PBEsol on HSE06 geometries run on monoclinic zirconium oxide in P21/c, monoclinic, vanadium-for-Zr substitution, charge +2, spin 1/2, about C1 symmetry, nucleus: Zr with 7 O at 2.03 to 2.23 Å, 2.22 Å from the atom with the most spin (remark: not checked against measurements; a lower, rearranged state exists) finished: quadrupole interaction constant eQV_zz/h for zirconium-91 = -35.6 MHz
r²SCAN run on cubic boron monoarsenide, C-for-As substitution next to an As antisite on the B site, charge -1, C3v symmetry, local vibrational mode: the 3rd highest of 4, in a phonon gap (remark: its lab check passed, but had no case like this; the cell may be too small; may depend on the cell's size and k-points) finished: harmonic wavenumber = 412 cm-1, ω_harm (¹²C → ¹³C at the defect's C) = 400 cm-1
RPBE run on B diffusion along the Σ5 (001) twist GB in fcc Rh (remark: the same calculation in r2SCAN missed its lab check; may depend on the cell's width) finished: Arrhenius activation energy for diffusion along [-130], including any point-defect formation term = 1.26 eV
HSE06 run on hafnium zirconate (HfZrO4) in P21, monoclinic, Re-for-Zr substitution, an ordered alloy (remark: spin-orbit coupling matters here, and is left out; less sure for a partly filled d or f shell; the host's gap may be too narrow) finished: (+3/+2) CTL above the VBM = 1.61 eV, (+3/+2) CTL below the CBM = 4.13 eV, (+2/+1) CTL above the VBM = 1.90 eV, (+2/+1) CTL below the CBM = 3.84 eV, (+1/0) CTL above the VBM = 3.04 eV, (+1/0) CTL below the CBM = 2.70 eV
r²SCAN run on interfacial Sn at coincident Mo(110)/w-AlN(000-1) (N-terminated), most stable site, one solute atom per 0.84 nm², matched at 6:5 surface cells, rotated by 19.5°, AlN strained by 1.4% and -0.6% (remark: an idealized interface, with no sites tried inside the AlN) finished: shortest Sn-N distance from the solute = 2.29 Å, shortest Sn-Mo distance from the solute = 2.77 Å, shortest Sn-Al distance from the solute = 2.95 Å, net Bader charge of the Sn solute = 0.09 e, Voronoi cell volume of the Sn solute = 16.4 Å^3
r²SCAN ΔSCF run on diamond cubic elemental silicon, substitutional Sn next to substitutional Pt, charge 0, atom: Sn with 3 Si at 2.56 Å and 1 Pt at 2.58 Å, part of the defect (remark: such values missed their lab check, which had only other elements; the ground state's spin is unsure; one k-point can split like atoms by about 0.3 eV) finished: Sn 3d BE shift referenced to the tin-on-silicon defect with charge 0 = 0.23 eV, initial-state contribution to the Sn 3d core-level shift relative to substitutional Sn on the Si site in charge state 0 = 0.27 eV, final-state component of the Sn 3d CLS (vs. Sn_Si with q = 0) = -0.04 eV
ωB97X-D3(BJ) run on reactant complex of the gas-phase silylation Ni(dmap)2 + SiH2Cl2 → Ni(SiHCl2)(dmap) + Hdmap, singlet; Hdmap: 1-dimethylamino-2-propanol, dmap: 1-dimethylamino-2-propoxide (remark: spin-contaminated) finished: r(Ni–O) of the scissile bond = 1.92 Å, bond order (Mayer) of the Ni–O bond broken on going from reactants to products = 0.89, r(H–Si) of the scissile bond = 1.48 Å, bond order (Mayer) of the H–Si bond broken on going from reactants to products = 0.92, Ni–Si separation for the bond created by the reaction = 3.19 Å, Ni–Si Mayer BO (bond made in the reaction) = 0.04
r²SCAN-D4/SMD//B3LYP-D4 run on the aqueous cleavage of the Al-O bond of AlCl2(H2O)-OAl(OH)2(H2O) (a cluster model of Al2O3) by HF with H3O⁺, 3 further explicit waters, etchant at 1 mol/L, its parts already together, a path on which the metal first binds the new group (remark: this method missed its lab check; the metal has fewer neighbors than in many solids, so may react far more easily than its film; the metal may hold too few waters; ωB97M-V's barriers on metals are below measured ones; forms with a further bridge, which can be much lower, were left out) finished: ΔG‡(25 °C, largest rise from reactants or any earlier minimum) = 42.0 kJ mol⁻¹, log10 k (Eyring, per bond, k in s⁻¹, 25 °C, 1 M preassociated etchant) = 5.4
r²SCAN run on cubic yttrium(III) oxide in Ia-3, cubic, H in an interstitial position next to a Ge-for-Y substitution, charge 0, C1 symmetry, local vibrational mode: the highest of 3, mainly a stretch of O-H finished: mode kinetic energy fraction on the defect H = 0.94, mode kinetic energy fraction on O at 1.00 Å from the defect's H = 0.06, angle of the mode eigenvector to a ⟨111⟩ axis at the defect's hydrogen atom = 4 °
HSE06 on r²SCAN+rVV10 geometries run on hafnium disulphide (HfS2) in P-3m1, trigonal, 1T polytype, in tension along [2-1-10], other stresses relaxed (remark: the same calculation in r2SCAN+rVV10 missed its lab check; in r2SCAN+rVV10 an instability sets in before the peak) finished: ideal tensile strength, estimated at r2SCAN+rVV10's peak strain = 24.2 GPa
LAK on r²SCAN geometries run on amorphous indium zinc oxide with an atomic In:Zn ratio of 2:1, O atom (bonded to 1 In and 3 Zn; to 2 In and 2 Zn without the defect; 2.82 Å from the defect) at an O vacancy (charge 0; the missing O was bonded to 1 In and 2 Zn; nearest metals Zn at 1.7 Å, In at 1.8 Å, Zn at 2.4 Å, In at 3.5 Å and In at 3.5 Å) (remark: such values missed their lab check; a learned potential made the glass; includes a lasting rearrangement of the glass) finished: ¹⁷O quadrupolar coupling constant C_Q = 3.22 MHz
r²SCAN run on tantalum mononitride (TaN) in P-6m2, hexagonal, Ar in an interstitial position, most stable site, Ar takes a site of N and pushes that atom out, Ar next to 6 Ta and 4 N, host N displaced off the lattice sites finished: shortest argon-tantalum distance = 2.22 Å, shortest argon-nitrogen distance = 2.24 Å, off-centre distance of argon from the closest ideal nitrogen site (vacated) = 0.23 Å
DD-PBE0 run on interstitial O2 molecule in amorphous In-Ga-Zn oxide (In:Ga:Zn = 3:1:2) (remark: a learned potential made the glass; not checked against measurements, and a related check on crystals missed) finished: standard deviation of the (0/-1) charge transition level across sites adjacent to voids = 0.44 eV
PBEsol on HSE06 geometries run on zinc blende gallium(III) arsenide, H in an interstitial position next to an As antisite on the Ga site, charge 0, spin 1/2, about C3v symmetry, nucleus: Ga with 4 As at 2.45 to 2.46 Å, 6.05 Å from the atom with the most spin, mean of 6 alike (remark: this charge is never the stable one) finished: net spin within the atom's Voronoi cell = 0.007 electrons
G0W0@ωB97X-D3(BJ)//ωB97X-D3(BJ) run on gaseous As(tBu), name: (tert-butyl)arsenic (remark: not checked against measurements) finished: binding energy of occupied level 7, counted from the highest, with levels of like energy grouped = 14.5 eV, binding energy of occupied level 8, counted from the highest, with levels of like energy grouped = 15.2 eV, binding energy of occupied level 9, counted from the highest, with levels of like energy grouped = 15.3 eV, binding energy of occupied level 10, counted from the highest, with levels of like energy grouped = 16.8 eV, binding energy of occupied level 11, counted from the highest, with levels of like energy grouped = 17.4 eV, binding energy of occupied level 12, counted from the highest, with levels of like energy grouped = 19.0 eV
transition-state theory on ωB97M-V//r²SCAN+rVV10 with a CCSD(T) cluster correction run on amorphous SiO2 with 4.1 OH per nm², reaction O-H* + O-SiHMe2* → (O)2SiMe2* + H2 (later ligand exchange; following O-H* + SiH2Me2 → O-SiHMe2* + H2; the grafted Si is bonded to one O of the surface), 1.45 nm² cell (remark: r2SCAN+rVV10 missed its lab check on barriers; one patch of a glass that a learned potential made) finished: log10[k(100 °C)/s⁻¹] = -11.9, log10[k(200 °C)/s⁻¹] = -7.0, log10[k(300 °C)/s⁻¹] = -3.9, log10[k(400 °C)/s⁻¹] = -1.7
r²SCAN+rVV10 run on β-Si3N4(0001) functionalized with NH2 at 6.0/nm² and NH at 6.0/nm², band of the antisymmetric Si-O stretch of O bonded to C and Si (one mode per cell) at the reacting site after the step N-H* + SiPh(OMe)3 → N-SiPh(OMe)2* + MeOH, 1.5 nm² cell (remark: the product may have lower forms) finished: mean bond distance of the stretching bonds = 1.647 Å, k_∥ (Cartesian, interatomic, along the bond) = 22.7 eV/Å², contrib. of named motion to band = 65 %
PBE0-D3(BJ)/SMD//B3LYP-D4 with no outer waters run on aqueous conversion of [Mn(C2H8N2)(OH)(H2O)2]⁺ (distorted trigonal bipyramidal, sextet, ligand bound by 2 amine N) to [Mn(C2H8N2)(OH)(H2O)4]⁺ (octahedral, sextet, ligand bound by 1 amine N), balanced by liquid water; ligand, in any protonation state: ethylenediamine (remark: not checked against measurements) finished: ΔG°(25 °C) = 26.9 kJ mol⁻¹
one-shot HSE06 on r²SCAN+rVV10 orbitals and geometries run on free-standing α-Al2O3 in the corundum structure (R-3c, (0001) slab, thickness = 7 cation layers), indexed on a 4.8 × 4.8 × 13.0 Å cell, 2×2 cell, bare, doped with 1 In for Al per 78 Å² cell, dopants in the outermost cation layer (remark: the same calculation in r2SCAN+rVV10 missed its lab check) finished: E_seg(In) vs. slab center, negative means segregation is favored = -0.679 eV per In
PBEsol run on Hf0.5Zr0.5O2:Sr (3.12 cat%) in the monoclinic P21/c phase with compensating V_O on 1.56% of sites, clamped to the polar phase's (001) plane at -2% biaxial strain, in its own lowest orientation, one quasi-random Zr16Hf15SrO63 cell (remark: not checked against measurements) finished: relative energy with respect to the ferroelectric Pca2_1 film = -30.1 meV per formula unit
r²SCAN + one-dimensional multiphonon theory with HSE06 coupling run on 3C-carborundum, B-for-C substitution, net spin 1 μB at charge 0 and 0 μB at charge -1 (remark: other routes probably dominate; such values missed their lab check badly, and real capture can be far faster) finished: electron capture cross section by direct multiphonon emission at 300 K for the defect in charge state 0 = 4.9e-21 cm²
G0W0@r²SCAN + r²SCAN relaxation energies run on GaAl3P4 in P-43m, Re on Ga's site, an ordered alloy (remark: spin-orbit coupling matters here, and is left out; less sure for a partly filled d or f shell; not converged with the cell's size; not checked against measurements) finished: (+1/0) CTL above the VBM = 1.08 eV, (0/-1) CTL above the VBM = 2.30 eV
TASK run on substitutional magnesium (Mg_In) near the interface in an amorphous HfO2-on-In3GaZn2O8 stack, both layers amorphous, 1.1 Å into the amorphous In3GaZn2O8 from interface 2, at a site bonded to 6 O (remark: one site in one model; a metastable level in HSE06; the glass itself may hold the carrier; involves a charge at which the stack's own anions bond to each other; not converged with the cell's size; the same calculation in HSE06 missed its lab check) finished: E_t − E_v (+1/0), a-In3GaZn2O8 = 0.42 eV
PBEsol on HSE06 geometries run on ferroelectric orthorhombic hafnium dioxide, Ti-for-Hf substitution, charge +2, spin 1, about C1 symmetry, nucleus: O with 3 Hf at 2.02 to 2.22 Å, 2.66 Å from the atom with the most spin (remark: a lower, rearranged state exists; the electron may be partly the host's own) finished: isotropic hyperfine interaction with the oxygen-17 nucleus = -3.43 MHz, A_dip(¹⁷O) (A∥ = A_iso + 2A_dip) = -6.84 MHz, C_Q(¹⁷O) = 1.65 MHz, net spin within the atom's Voronoi cell = 0.099 electrons